r2SCAN+rVV10 run on orthorhombic IrSi (011) with a cubic BaNbO3 (100) overlayer finished: work of separation = 2.33 J/m², shortest distance across = 1.70 Å, contact potential = -2.49 eV
r2SCAN+rVV10 run on hexagonal CdSe (10-10) with a cubic CaTe (100) overlayer finished: work of separation = 0.462 J/m², shortest distance across = 2.94 Å, interface dipole = -1.14 eV
r2SCAN+rVV10 with HSE06 band edges run on Ir(001) on HfO2(110) (polar orthorhombic hafnia structure) finished: electron barrier = 3.13 eV
r2SCAN with HSE06 band edges run on InP (100) with a PtSi overlayer (remark: this method failed a lab check: a barrier's change between two contacts on one III–V crystal; this method failed a lab check: a barrier's change between two nitrides or other such compounds on Si or Ge) finished: electron barrier = 0.441 eV, hole barrier = 0.895 eV
r2SCAN+rVV10 with HSE06 band edges run on monolayer ZrS2 contacted by VS2 (remark: this method failed a lab check: a barrier's change between two contacts, against spectra) finished: electron barrier = 0.586 eV, hole barrier = 1.40 eV
r2SCAN+rVV10 run on bilayer Nb3RhSe8 finished: normal stiffness = 62.4 GPa/nm, shear stiffness = 22.5 GPa/nm, gap between the layers' outermost nuclei = 2.72 Å
r2SCAN+rVV10 run on C49 ZrSi2 (010) with a cubic LaZn (100) overlayer finished: work of separation = 3.60 J/m², shortest distance across = 3.09 Å, contact potential = -2.43 eV
r2SCAN+rVV10 run on orthorhombic FeP2 (101) with an orthorhombic SrBi2Ta2O9 (100) overlayer finished: work of separation = 1.81 J/m², shortest distance across = 1.65 Å, interface dipole = 0.938 eV
r2SCAN+rVV10 with HSE06 band edges run on rhombohedral Sb (0001) deposited on rock-salt MgO (100) (remark: this method failed a lab check: a barrier's change between two metals on one substrate) finished: electron barrier = 4.34 eV, hole barrier = 2.35 eV
r2SCAN+rVV10 run on tetragonal Ta2Ni (110) with a bcc Na (110) overlayer, coincidence cell 2 finished: work of separation = 1.49 J/m², shortest distance across = 3.08 Å, contact potential = -1.13 eV
r2SCAN+rVV10 run on cubic GaAs (110) with a Th3P4-type Th3Sb4 (110) overlayer finished: work of separation = 0.996 J/m², shortest distance across = 2.63 Å, interface dipole = -0.318 eV
r2SCAN+rVV10 run on Fm-3m Pt(110) on P63/mmc Be(10-11), fit 3 finished: work of separation = 4.90 J/m², shortest distance across = 2.15 Å, contact potential = 0.243 eV